At the r2SCAN on HSE06 geometries level, N on O's site next to N on O's site in MgO [Fm-3m] (charge +2, spin 1, about D2h symmetry, nucleus: Mg with 4 O at 1.91 to 2.17 Å and 2 N at 2.01 to 2.03 Å, 2.01 Å from the atom with the most spin, mean of 2 alike) (remark: the isotropic part lacks core polarization) shows an isotropic HFCC of magnesium-25 of 2.89 MHz and an axial component b of the ²⁵Mg hyperfine tensor (A_∥ = A_iso + 2b) of -0.48 MHz.